Crystal, Space group, System, Functional, Remark, Energy of formation [eV]
W3MoS4Se2Te2, P3m1, "neutral Se-on-S antisite (Se_S) (site 3 of 4), 48-atom cell, chemical potentials of the pure elements", HSE06+D3(BJ), doubtful: it includes the strain energy of another functional's geometry, 0.33
TiCu2Al, P4mm, "neutral vacancy on the Ti sublattice (V_Ti) (site 3 of 3), 48-atom cell, chemical potentials of the pure elements", PBEsol, -, 3.04
MgSnIn4S8, R3m, "neutral vacancy on the S sublattice (V_S) (next to 2 In, 1 Mg and 1 Sn), 28-atom cell, chemical potentials of the pure elements", PET-OMat-S (machine-learned potential), -, 1.49
Hf3FeCo2, P-3m1, "neutral Hf-on-Co antisite (Hf_Co) (site 2 of 3), 36-atom cell, chemical potentials of the pure elements", PET-OMat-S (machine-learned potential), -, 2.65
Hf2Se3Te, P2/m, "neutral O interstitial (O_i), 24-atom cell, chemical potentials of the pure elements", r2SCAN+D3(BJ)-ATM, -, -2.12
HfZrV4, F-43m, "neutral vanadium-on-Zr antisite, 24-atom cell, chemical potentials of the pure elements", MS-B86bl, doubtful: it includes the strain energy of another functional's geometry, 0.33
Ca2AsH, Cmcm, "neutral interstitial H (H_i), 32-atom cell, chemical potentials of the pure elements", PBEsol, -, 0.99
Al5PAs2Sb2, R3m, "neutral vacancy on the Al sublattice (V_Al) (site 4 of 5), 70-atom cell, chemical potentials of the pure elements", HSE06, doubtful: it includes the strain energy of another functional's geometry, 4.53